{"formula": "VW2Si2Ge", "sg": "Cmmm, orthorhombic", "xc": "HSE03", "calculated band gap [eV]": 0.00}
{"formula": "ordered Hf0.5Zr0.5Mn2", "sg": "F-43m, cubic", "case": "-1% axial strain in the [110] direction", "xc": "HSE06", "remark": "doubtful", "volume [Å³/atom]": 18.0}
{"formula": "ZnMg3Cd2S6", "sg": "P1, triclinic", "xc": "r2SCAN0", "volume [Å³/atom]": 22.8}
{"formula": "TaLaAsO", "sg": "P4/nmm, tetragonal", "xc": "MACE-MPA-0 (machine-learned potential)", "formation energy [eV/atom]": -1.91}